TASK predicts that the C-for-Si substitution in the near-interface region of SiO2 on polar-oriented 4H-SiC (C-face (000-1) 4H-SiC/a-SiO2 interface 2, site 1.3 Å into the SiO2, bonded to 4 O) (remark: one site in one model; the same calculation in HSE06 missed its lab check) has an effective correlation energy U for defect charge q = +1 of 0.21 eV.